Calculated properties

With transition-state theory on HSE06-D3(BJ)//r²SCAN+rVV10, we obtain for the reaction Mo(CO)6 → Mo(CO)5* + CO at a full inhibitor layer of 1,2,4-triazole (bound by triazole + OH* → C2H2N3* + H2O; 3.4 per nm²) on a-SiO2 (4.1 OH/nm²) (supercell area 1.45 nm², p_gas = 10 Pa) (remark: not checked against measurements; one patch of a glass that a learned potential made; the slab has a lower form; with estimated vibrations) a lg(k/s⁻¹) for the reaction starting from the adsorbed state, 250 °C of -4.9.
With scalar-relativistic Hartree-Fock, we obtain for an isolated system of one neutral germanium atom and one neutral krypton atom (for the lowest-energy unrestricted determinant found) (remark: unlike r2SCAN's) a net number of unpaired spins at a separation of 0.5 Å of 4.
Calculations on an isolated system of one neutral cadmium atom and one neutral barium atom (pair energy minus the sum of the isolated-atom energies, lowest state found) with scalar-relativistic PBE0 (remark: not checked against measurements) yield an interatomic potential at 0.8 Å of 738.8 eV, an interatomic potential at 0.9 Å of 466.5 eV, an interatomic potential at 1 Å of 294.6 eV, an interatomic potential at 1.1 Å of 189.1 eV, an interatomic potential at 1.2 Å of 124.4 eV and an interatomic potential at 1.3 Å of 83.77 eV.
Calculations on the gas-phase reaction SiMe2Cl2 + NH3 → SiMe2Cl(NH2) + HCl with CCSD(T)//PBE0-D3(BJ) (remark: not checked against measurements; the barrier from the reactants' complex may be much higher) yield a single-step enthalpy barrier at 298 K from separated reactants of 47.6 kJ/mol.
With PBEsol ΔSCF on r²SCAN geometries, we obtain for a defect pair of an oxygen monovacancy and substitutional carbon on the oxygen site (V_O–C_O) in beta-gallium oxide (charge 0, on the Ga site with 4 O at 1.84 to 1.87 Å, the O site with 3 Ga at 1.84 to 1.94 Å and the O site with 4 Ga at 1.87 to 2.07 Å, atom: O with 4 Ga at 1.82 to 2.23 Å, 2.7 Å from the defect) (remark: such values missed their lab check) an O 1s core-level shift relative to the same site in the perfect crystal of -0.79 eV and an O 1s core-level shift with respect to the site-averaged pristine bulk value of -0.68 eV.
With harmonic transition-state theory on RPBE//rev-vdW-DF2, we obtain for the reaction Hacac* → acac* + H* on Ru/Si-terminated CsCl-type RuSi(110) (Hacac: acetylacetone (enol), acac: acetylacetonate) a log10 of the reverse rate constant in s⁻¹ at 300 °C, per site at unit coverages of 8.3 and a log10 γ at 300 °C, γ = reaction probability per gas-surface collision of -14.6.
Calculations on a defect pair of fluorine at an interstitial site and a germanium monovacancy (F_i–V_Ge) in zinc-blende Si0.5Ge0.5 (an ordered alloy, charge -1, spin 1, about Cs symmetry, nucleus: Ge with 3 Si at 2.39 to 2.42 Å, with the most spin, mean of 3 alike) with HSE06 (remark: the isotropic part lacks core polarization) yield a smallest-magnitude principal value of the ⁷³Ge hyperfine tensor of -110 MHz, a ⁷³Ge principal hyperfine coupling constant of intermediate magnitude of -110 MHz and a principal ⁷³Ge HFCC of greatest magnitude of -132 MHz.
Calculations on a C atom (in a molecule with no bond to the surface; bonded to H and 2 O) of intact adsorbed HCOOH on hydroxylated α-Al2O3 (0001) facet with bridge-bonded OH at a surface concentration of 15.3/nm² (0.73 nm⁻² coverage) with r²SCAN ΔSCF on r²SCAN+rVV10 geometries (remark: not checked against measurements; less sure, as electrons probably drifted into a level that the hole pulls down) yield a shift in carbon 1s binding energy from that of carbon bonded to H and 2 O in HCOOH vapour of -2.05 eV and a final-state (screening) part of the C 1s shift (relative to C bonded to H and 2 O in gaseous HCOOH) of -1.40 eV.